HSE06 predicts that the Cr2MoN4W(11-20) surface [P-6m2] (4.2 Å slab) (remark: doubtful: the cells may be in different spin or electronic states, so their differences needn't come from the stated change) has a work function of 4.01 eV.